crystal  symmetry  case  method  total spin magnetic moment of the cell [μ_B]  maximum local spin moment [μ_B]
MgVO2  I41/amd  Ca substituting for Mg, 1 in 8  DFT (r2SCAN)  0.000  2.324